InCu3O2 (space group R-3m), Ni replacing Cu, 1 in 12; PBEsol; substitutional energy: 0.06 eV
(10-10) wurtzite BP surface, 8.3 Å film; PBE (remark: doubtful: it includes the strain energy of another functional's geometry); γ_surf: 1.51 J m-2
WMoC (space group P2_1/c); PET-MAD-S 1.6 (machine-learned potential) (remark: without LO-TO splitting); highest phonon wavenumber at q = 0 (without LO–TO splitting): 685 1/cm
SnZrS2Se2 (space group P3m1), vanadium replacing Sn, 1 in 4; r2SCAN+D3(BJ); computed energy separation between the highest filled and lowest empty states: 0.000 eV
GeSb2STe3 (space group R3m), ultrathin sheet, 1 layer; LAK (remark: doubtful); electron affinity χ: 4.29 eV
Ca2Mg4AsBi3 (space group P3m1); MS2 (remark: doubtful: it includes the strain energy of another functional's geometry); ΔHf: -0.64 eV/atom
TiPtSi2 (space group Pmn2_1); RPBE (remark: doubtful: it includes the strain energy of another functional's geometry); ΔHf: -0.53 eV/atom
Ba2SnGe5 (space group Amm2); r2SCAN (remark: doubtful: it includes the strain energy of another functional's geometry); ΔHf: -0.34 eV/atom